We ran r2SCAN+U on the cesium silver plutonium bromide Cs3Ag2PuBr9 (P-3m1) and found that its magnetic moment per atom is 0.27 μB per atom.

When the Nb-V-Pt compound Nb3V3Pt2 (R32) is calculated with DFT (r2SCAN), the magnetic moment per atom is 0.10 μB per atom.

When the Ni-Rh-Zn compound Ni15RhZn4 (P4/mmm) is calculated with DFT (r2SCAN), the magnetic moment per atom is 0.42 μB per atom.

We ran r2SCAN+U on the iron scandium oxide FeScO3 (Pnma) and found that its magnetic moment per atom is 0.00 μB per atom.

We ran r2SCAN+U on the cesium thallium iron fluoride Cs2TlFeF6 (Fm-3m) and found that its magnetic moment per atom is 0.00 μB per atom.

When LaNiRhAsP (P4/nmm) is calculated with DFT (r2SCAN), the magnetic moment per atom is 0.00 μB per atom.

When CsPaSe2Cl (P2_1/m) is calculated with r2SCAN+rVV10, the magnetic moment per atom is 0.00 μB per atom.

When the magnesium manganese oxide MgMnO3 (Pnma) is calculated with r2SCAN+U, the magnetic moment per atom is 0.00 μB per atom.